First-principles data

1. regular Hf-O bond near the Hf<sub>0.5</sub>Zr<sub>0.5</sub>O<sub>2</sub>(100) (orthorhombic)/SiO<sub>2</sub> (amorphous) interface, 0.2 Å into the orthorhombic Hf0.5Zr0.5O2 from interface 1, total charge 0, reaction: among the atoms of Hf-O + HF, a step that breaks Zr-O, Hf-O, Hf-O, Hf-O, Si-O and F-H and forms Zr-O, Hf-O, Hf-O, Si-F and O-H: r2SCAN+rVV10 (remark: one path at one site in one model; a more direct path may be much lower; an end point may not be fully relaxed; not checked against measurements) ΔE<sub>TS</sub> vs. neutral site + HF(g) 0.88 eV
2. regular Si-Ge bond near the interface of SiO2 on Ge(001), 0.2 Å into the amorphous SiO2 from interface 2, total charge 0, reaction: Si-Ge + HF → Si-F + H-Ge: RPBE (remark: one path at one site in one model; an end point may not be fully relaxed; not checked against measurements) ΔE<sub>TS</sub> vs. neutral site + HF(g) 1.58 eV, energy change from the isolated neutral site and gaseous HF to the final state 0.11 eV